First-principles data

interstitial Ru in amorphous W$_{36}$Si$_{14}$N$_{50}$, relaxed from the largest voids, mean over sites by PBEsol on r2SCAN geometries (remark: not checked against measurements; a learned potential made the glass; the glass settled further at some sites) -> formation energy with μ_Ru = E(bulk Ru) 0.68 eV
SiBr$_3$I* → SiBr$_2$I* + Br* on the Si-terminated tetragonal WSi$_2$(112) surface by optB88-vdW//rev-vdW-DF2 (remark: not checked against measurements; an adsorbate has partly split) -> Δ$_r$E for separately adsorbed species -1.22 eV
gas-phase electron-impact dissociative ionization SiHClBr$_2$ + e⁻ → H⁺ + SiClBr$_2$ + 2e⁻ by r2SCAN-D4//ωB97X-D3(BJ) (remark: not checked against measurements) -> 0 K thermochemical threshold energy 17.17 eV
decomposition of surface-bound C$_2$H$_6$ to 2 surface-bound CH$_3$ fragments on the Rh(211) facet by harmonic transition-state theory on rev-vdW-DF2 (remark: this method missed its lab check on barriers) -> log10 k$_f$(200 °C) in s⁻¹ -2.1, log10 k$_f$(300 °C) in s⁻¹ 0.4, log10 k$_f$(400 °C) in s⁻¹ 2.2, log10 of the reverse reaction rate per site in s⁻¹ at unit coverages and 300 °C -2.4, log₁₀ of the surface reaction probability per collision from the gas phase at 300 °C -10.8
NbSi$_2$ [P6$_2$22], B interstitial by LAK + defect scattering theory (remark: not checked against measurements) -> direction-averaged residual resistivity per atomic percent in the dilute limit 29.8 μΩ cm per at.%
bare W(110) slab, HfCl4 adsorbed on a full inhibitor layer of HCOOH (bound by HCOOH → CHO2* + ½ H2; 7.4 per nm²), less one molecule per cell,, 1.48 nm² cell by transition-state theory on optB88-vdW//r2SCAN+rVV10 (remark: not checked against measurements; with estimated vibrations) -> Arrhenius E$_{des}$ for intact molecular desorption at 250 °C 1.69 eV, log10 of the rate coefficient for molecular desorption in s⁻¹ at 150 °C -1.8, log10 of the rate coefficient for molecular desorption in s⁻¹ at 250 °C 2.0, log10 of the rate coefficient for molecular desorption in s⁻¹ at 350 °C 4.6
bixbyite In$_2$O$_3$, S dopant on an O site, charge +1, spin 1/2, about C1 symmetry, nucleus: In with 6 O at 2.12 to 2.25 Å, 3.57 Å from the atom with the most spin by r2SCAN on HSE06 geometries (remark: this charge is never the stable one; the isotropic part lacks core polarization) -> isotropic hyperfine coupling constant a$_{iso}$ for ¹¹⁵In -51.8 MHz, axial component of the ¹¹⁵In hyperfine tensor, (A∥ − a$_{iso}$)/2 -1.50 MHz
InAs (F-43m) with Be on 3.7% of the In sites (6.6×10²⁰ cm⁻³), periodic array of neutral dopants, at the undoped r2SCAN+rVV10 lattice, no spin-orbit coupling by LAK on r2SCAN geometries (remark: not checked against measurements) -> p/N$_A$ 1
the gas-phase dissociative electron attachment e⁻ + TaF3(NH2) → TaF2(NH2) + F⁻ by r2SCAN-D4//ωB97X-D3(BJ) (remark: not checked against measurements) -> 0 K thermochemical threshold energy 2.74 eV
reaction Al(Me-amd)(CH3)2* → Al(Me-amd)(CH3)* + CH3* on Al-terminated RuAl(100), Me-amd: N,N'-dimethylacetamidinate by rev-vdW-DF2 -> r(Al···C) of the scissile bond in the transition structure 3.66 Å, magnitude of the TS imaginary frequency with the slab atoms held fixed 232 1/cm, net adsorbate charge at the transition state from Bader analysis -0.50 e, ZPE difference between transition state and initial state -0.05 eV
the gas-phase reaction SiMe3(OSiH3) → SiMe2(OSiH3) + Me by a collision-limit estimate on r2SCAN-D4//PBE0-D3(BJ) (remark: not checked against measurements) -> maximum possible log10 k∞ at 200 °C, k∞ in s⁻¹ -21.2, maximum possible log10 k∞ at 300 °C, k∞ in s⁻¹ -14.2, maximum possible log10 k∞ at 400 °C, k∞ in s⁻¹ -9.3
180° wall between polar domains on the (10$\bar{1}$0) plane of wurtzite Al$_{0.870}$Sc$_{0.130}$N, the zigzag inversion boundary IDB*, one random arrangement of 216 sites by r2SCAN+rVV10 -> mean Al bond length in the bulk-like region of a domain 1.898 Å, mean Sc bond length in the bulk-like region of a domain 2.058 Å, average length of the bonds formed by Al at the domain boundary 1.892 Å, average length of the bonds formed by Sc at the domain boundary 2.064 Å
α-cristobalite SiO$_2$(101) with 4.9 Q³ silanols/nm², N atom (in C4H14N3Zr; bonded to 2 H and Zr; accepting an H bond from O) of the adsorbed product of the step O-Zr(NMe2)3* + NH3 → O-Zr(NH2)(NMe2)2* + HNMe2 (earlier: Zr(NMe2)4 binds at O-H and loses NMe2 as HNMe2), coverage 0.61 per nm² by r2SCAN on r2SCAN+rVV10 geometries (remark: the product may have lower forms) -> initial-state Bader charge of N (no core hole) -1.41 e, final-state Bader charge of N, including the core-hole charge -1.29 e, ΔN$_{Bader}$ of the adsorbate (core-hole state minus ground state, overestimates charge transfer) 0.15
SiCl$_3$OH* → SiCl$_3$* + OH* on hex. MoSi$_2$(10$\bar{1}$1) (Si-term.) by rev-vdW-DF2 (remark: this method missed its lab check) -> transition-state energy relative to the adsorbed reactant 0.65 eV, apparent activation energy relative to the gas-phase reactant 0.10 eV
gaseous InMe2(tBu)⁻, doublet, anion of: (tert-butyl)dimethylindium by ωB97X-D3(BJ) -> minimum center–ligand bond length r(In–C) 2.229 Å, longest In(center)–C(ligand) distance 2.252 Å, C-In-C bond angle (min.) 106 °, widest angle at indium between two In–C bonds 109 °
anatase TiO$_2$, N interstitial by r2SCAN with HSE06 band edges (remark: a lower state may be missing) -> zero-phonon line (ZPL) for hole capture at q = -1 2.01 eV, relaxation energy for hole capture in charge state -1 1.11 eV, average phonon energy ⟨ħω⟩ for hole trapping at a defect of charge -1 56 meV, S (Huang–Rhys, lower bound) for h⁺ capture at q = -1 19.7, classical NMP hole-capture barrier (initial charge state -1) 0.18 eV, spectral width of the emission at T = 300 K (h⁺ capture, initial q = -1) 0.66 eV
amorphous In-Ga-Zn oxide (In:Ga:Zn = 3:1:2), O atom (neighbours Ga at 1.87 Å (which has 4 O), Zn at 1.98 Å (4 O), Zn at 1.99 Å (4 O), In at 2.54 Å (4 O); 3.35 Å from the defect) at an O vacancy (charge 0; the missing O was bonded to 2 In and 1 Ga; nearest metals Ga at 1.5 Å, In at 1.8 Å, In at 2.5 Å, Ga at 3.4 Å and Zn at 3.5 Å), 1 eV broadening, energy scale calibrated to ZnO's measured peak by r2SCAN with half a core hole (remark: such values missed their lab check; a learned potential made the glass) -> oxygen K-edge XAS onset (0.25 Mb cross-section threshold) 531.56 eV, intensity-weighted mean energy of the O K-edge absorption (528–548 eV) 538.50 eV, energy of the 1st of 2 peaks in the oxygen K-edge X-ray absorption spectrum 536.5 eV, energy position of oxygen K-edge XANES peak 2 of 2 544.3 eV
a-InGaZnO (In:Ga:Zn = 5:1:6), O atom (neighbours Zn at 1.95 Å (which has 4 O), Zn at 1.97 Å (4 O), Zn at 1.99 Å (4 O), Ga at 2.10 Å (4 O); 2.45 Å from the defect) at interstitial H (charge -1; as H on metal; nearest metals Ga at 1.6 Å, Ga at 2.4 Å, Zn at 2.4 Å, Zn at 2.9 Å and In at 3.2 Å) by HSE06 on r2SCAN geometries (remark: such values missed their lab check; a learned potential made the glass; usually not the lowest form at this charge) -> ¹⁷O quadrupolar coupling constant C_Q 1.14 MHz, asymmetry η$_Q$ of the quadrupole coupling tensor 0.74
NO adsorbate on an ε-TaN(10$\bar{1}$1) slab with N termination by rev-vdW-DF2 (remark: this method missed its lab check) -> E$_{ad}$ (negative = bound) -4.41 eV, formation energy referenced to gas-phase NH$_3$, H$_2$O and H$_2$ -0.19 eV
elementary step Ni(PF$_3$)$_2$* + * → Ni(PF$_3$)* + PF$_3$* on Si-terminated NiSi$_2$(111) by harmonic transition-state theory on optB88-vdW//rev-vdW-DF2 (remark: the same calculation in rev-vdW-DF2 missed its lab check on barriers) -> log10 k$_f$(200 °C) in s⁻¹ 1.6, log10 k$_f$(300 °C) in s⁻¹ 3.6, log10 k$_f$(400 °C) in s⁻¹ 4.9, log10 of the reverse reaction rate per site in s⁻¹ at unit coverages and 300 °C 2.5
Cl adatom on free-standing monolayer 2H-MoTe$_2$ by rev-vdW-DF2 (remark: not checked against measurements) -> binding energy of the free neutral atom to the sheet (positive if bound) 1.50 eV
AlHMe2 adsorbed on bare Ge(100), with buckled dimers (p(2×2)), coverage 0.78 per nm², reacted: split into AlC2H6 (on Ge) and H (on Ge), 1 Al-H bond opened by r2SCAN+rVV10 (remark: this method missed its lab check; counts from the monomer, though the vapour can be largely dimers; other products may be lower) -> reaction energy for chemisorption from the gas, with reaction at the surface (negative = exothermic) -2.03 eV
OH-covered m-ZrO$_2$($\bar{1}$11) with 4.5 nm⁻² bridge-bonded OH, after one-for-one Br-for-OH exchange of 4.5 OH nm⁻², removal of one surface atom as ZrBr4(g), 1.33 nm² cell by rev-vdW-DF2//r2SCAN+rVV10 (remark: not checked against measurements; an upper bound) -> lowest removal energy found among the sites, with any ligands supplied by the surface 6.68 eV
amorphous In-Ga oxide (In:Ga = 1:1), O atom (bonded to 3 In and 1 Ga; 3.18 Å from the defect) at interstitial H (charge -1; as H on metal; nearest metals In at 1.8 Å, Ga at 2.1 Å, In at 2.3 Å, Ga at 3.3 Å and In at 3.4 Å) by DFT-r2SCAN (remark: not checked against measurements; a learned potential made the glass; usually not the lowest form at this charge; without the cell's charged background, about 0.2 eV higher per unit of positive charge; with the core hole its sign may differ) -> initial-state ΔBE(O 1s) vs. the O mean in the defect-free film -0.20 eV, O 1s binding energy shift in the initial-state approximation, relative to the same atom without the defect -0.18 eV
B4 ZnO, Zn vacancy neighboring the H interstitial, charge -1, Cs symmetry, local vibrational mode: the 2nd highest of 5 found about its light atoms, a bend or wag of H across its bond to O by HSE06 at r2SCAN's lattice (remark: further local modes may be missing) -> ω$_{harm}$ 895 1/cm
gaseous Zr(O)H2, name: dihydridooxozirconium by binary-encounter-Bethe (BEB) theory on Hartree-Fock orbitals with an ωB97M-V threshold (remark: not checked against measurements; Hartree-Fock's electronic state may differ from DFT's) -> 12 eV total electron ionisation (EI) cross-section 0.324 Å², 15 eV total electron ionisation (EI) cross-section 1.47 Å², 20 eV total electron ionisation (EI) cross-section 3.25 Å², 30 eV total electron ionisation (EI) cross-section 5.26 Å², 50 eV total electron ionisation (EI) cross-section 6.67 Å², 70 eV total electron ionisation (EI) cross-section 6.96 Å²
D019 Al3Y(0001) with a flat, clean surface, 137 Å² surface cell by LAK + Boltzmann transport (remark: the same calculation in r2SCAN missed its lab check on pure metals) -> diffuse scattering fraction 1 - p (0 for specular scattering) 0.323, surface-scattering contribution to the resistivity–thickness product per surface, thick-film limit 18.50 μΩ cm nm, diffuse scattering fraction 1 - p before relaxation (0 for specular scattering) 0.327, slope of film resistivity versus inverse thickness per surface, thick-film limit, if surface scattering were fully diffuse 57.34 μΩ cm nm
wurtzite AlN with Sr on 12.5% of the cation sites and Zr on 12.5% of the cation sites, stress-free, one quasi-random Al36Sr6Zr6N48 cell, single domain by r2SCAN+rVV10 (remark: this method missed its lab check) -> piezoelectric strain constant d$_{33}$ 8.5 pm/V, piezoelectric strain constant d$_{31}$ -3.8 pm/V, piezoelectric strain constant d$_{15}$ -4.5 pm/V, effective piezoelectric coefficient d33,f of a clamped film along c 5.34 pm/V
amorphous Ga-Zn oxide (Ga:Zn = 2:1), Ga atom (neighbours O at 1.81, 1.81, 1.92 and 1.93 Å; nearest metal Zn at 2.85 Å; 3.94 Å from the defect) at an O vacancy (charge +1; the missing O was bonded to 2 Ga and 1 Zn; nearest metals Zn at 1.6 Å, Ga at 1.7 Å, Ga at 2.7 Å, Ga at 3.2 Å and Ga at 3.5 Å) by LAK on r2SCAN geometries (remark: not checked against measurements; a learned potential made the glass; the isotropic part lacks core polarization; this form is never the stable one in HSE06) -> ⁶⁹Ga isotropic hyperfine coupling constant -12.4 MHz, smallest-magnitude ⁶⁹Ga A-tensor principal value -11.8 MHz, intermediate-magnitude principal component of the gallium-69 hyperfine interaction -12.5 MHz, largest-magnitude principal value of the ⁶⁹Ga hyperfine tensor -12.7 MHz
cleavage of the CH$_3$CH$_2$CF$_2$–F bond in gas-phase CF$_3$CH$_2$CH$_3$, parent molecule: 1,1,1-trifluoropropane by B2GP-PLYP-D3(BJ)//ωB97X-D3(BJ) (remark: not checked against measurements) -> dissociation energy at 0 K 5.34 eV
zinc-blende GaAs [F-43m], V on Ga's site, neutral, 2 unpaired electrons, 1e20 defects/cm³ by r2SCAN + T-matrix and Boltzmann transport (remark: this method missed its lab check; leaves out scattering by the defect's spin or reorientation) -> κ$_{lat}$(200 K) 49.6 W/mK, κ$_{lat}$(400 K) 25.5 W/mK, κ$_{lat}$(600 K) 16.8 W/mK
amorphous InGaZnO4, O atom (bonded to 2 In, 1 Ga and 1 Zn; 3.07 Å from the defect) at interstitial H (charge +1; as a hydroxyl; nearest metals In at 2.5 Å, Ga at 2.6 Å, Ga at 2.7 Å, Zn at 2.7 Å and In at 3.0 Å) by LAK on r2SCAN geometries (remark: such values missed their lab check; a learned potential made the glass; the sign means little, as η is near 1) -> ¹⁷O quadrupolar coupling constant C_Q -1.76 MHz